First-principles data

compound; case; functional; remark; result
CNH2* → CNH* + H*, Al/Cu-terminated η2-CuAl(001), axes b < c < a; -; RPBE//rev-vdW-DF2; -; ETS − EIS, with the adsorbed reactant as initial state 1.33 eV
reaction Ir(EtCp)(chd)* → Ir(chd)* + (EtCp)* on Ir(111) precovered with 5.6 CO per nm²; 1.61 nm² cell, chd: 1,3-cyclohexadiene; r²SCAN+rVV10//rev-vdW-DF2; "the same calculation in rev-vdW-DF2 missed its lab check on clean surfaces' barriers; DFT didn't follow the whole path; the saddle is mainly another motion than the bond's breaking"; ETS − EIS, with the adsorbed reactant as initial state 0.33 eV
reaction Rh(EtCp)(chd)* → Rh(chd)* + (EtCp)* on Rh(211) precovered with 7.9 NH per nm²; 1.78 nm² cell, chd: 1,3-cyclohexadiene; optB88-vdW//rev-vdW-DF2; "the same calculation in rev-vdW-DF2 missed its lab check on clean surfaces' barriers; only an estimate, as no saddle converged"; "ETS − EIS, with the adsorbed reactant as initial state 1.49 eV; ETS relative to the gas-phase reactant 0.30 eV"
the reaction SiH3Cl* → SiH2Cl* + H* on Si-terminated Mo3Si(110) precovered with 5.9 I per nm²; 1.35 nm² cell; RPBE//rev-vdW-DF2; "the layer rearranges into a higher form than its reference, and a lower one may exist; getting through the layer probably has a higher barrier; the reactant is unbound in this method, so this means little"; ETS − EIS, with the adsorbed reactant as initial state 1.41 eV